compound  space group  expt.  theory  remark  result
Y2SbTe2S  P-3m1  -  r2SCAN  -  mass per unit volume 5.757 g/cm³; mean nearest-neighbour distance 2.986 angstrom; a-axis length 3.993 angstrom; unit-cell parameter c 12.26 angstrom; average nearest-neighbor distance at the 6-coordinate Y site 2.913 angstrom
ZrRuCoSi2  I-4m2  -  PBE  -  mass per unit volume 6.955 g/cm³; mean nearest-neighbour distance 2.445 angstrom; a-axis length 3.901 angstrom; unit-cell parameter c 9.644 angstrom; average nearest-neighbor distance at the 4-coordinate Co site 2.307 angstrom
LuFeTe3  Pm-3m  -  PBE  -  mass per unit volume 7.474 g/cm³; mean nearest-neighbour distance 2.787 angstrom; a-axis length 5.147 angstrom; average nearest-neighbor distance at the 12-coordinate Lu site 3.639 angstrom
Fe2Ir3PdNi2  Pmm2  -  PBE  not the ground state  mass per unit volume 14.36 g/cm³; mean nearest-neighbour distance 2.607 angstrom; a-axis length 3.771 angstrom; lattice parameter b 3.786 angstrom; unit-cell parameter c 7.386 angstrom; average nearest-neighbor distance at the 12-coordinate Ir site 2.659 angstrom
CdF2  Pnnm  CdF2 (Fm-3m): density = 6.39 g/cm³  rev-vdW-DF2  -  mass per unit volume 5.361 g/cm³; mean nearest-neighbour distance 2.223 angstrom; a-axis length 5.117 angstrom; lattice parameter b 5.125 angstrom; unit-cell parameter c 3.553 angstrom; average nearest-neighbor distance at the 2-coordinate Cd site 2.223 angstrom
ScAlN2  R-3m  -  r2SCAN  -  mass per unit volume 4.227 g/cm³; mean nearest-neighbour distance 2.114 angstrom
LiSbS2  R-3m  -  PBEsol  -  mass per unit volume 4.053 g/cm³; mean nearest-neighbour distance 2.686 angstrom; a-axis length 3.845 angstrom; unit-cell parameter c 18.50 angstrom; average nearest-neighbor distance at the 6-coordinate Li site 2.669 angstrom
GaN  P63/mmc  GaN (P63mc): density = 6.087 g/cm³  rev-vdW-DF2  -  mass per unit volume 4.397 g/cm³; mean nearest-neighbour distance 1.849 angstrom; a-axis length 3.203 angstrom; unit-cell parameter c 7.118 angstrom; average nearest-neighbor distance at the 3-coordinate Ga site 1.849 angstrom
InLiO  P4/mmm  -  PBE  -  mass per unit volume 5.519 g/cm³; mean nearest-neighbour distance 2.181 angstrom; a-axis length 3.030 angstrom; unit-cell parameter c 4.515 angstrom; average nearest-neighbor distance at the 4-coordinate Li site 2.142 angstrom
HgNb2  P63/mmc  -  PBEsol  -  mass per unit volume 11.75 g/cm³; mean nearest-neighbour distance 2.760 angstrom; a-axis length 4.741 angstrom; unit-cell parameter c 5.610 angstrom; average nearest-neighbor distance at the 11-coordinate Hg site 2.934 angstrom
Li2CoCuO4  I-4m2  -  PBEsol  -  mass per unit volume 5.098 g/cm³; mean nearest-neighbour distance 1.930 angstrom; a-axis length 3.943 angstrom; unit-cell parameter c 8.394 angstrom; average nearest-neighbor distance at the 6-coordinate Co site 1.944 angstrom
Ta2MoN3  P-62m  -  PBE  -  mass per unit volume 12.19 g/cm³; mean nearest-neighbour distance 2.070 angstrom; a-axis length 5.197 angstrom; unit-cell parameter c 2.911 angstrom; average nearest-neighbor distance at the 3-coordinate Mo site 2.021 angstrom